Computed values

Q: What does DFT-PBEsol give for a (111) superlattice of rock-salt SrO and BaO (2 and 2 cation planes in turn, stress-free) (remark: not checked against measurements)?
A: The energy relative to 0.5 rock-salt SrO + 0.5 rock-salt BaO is 41.0 meV per formula unit.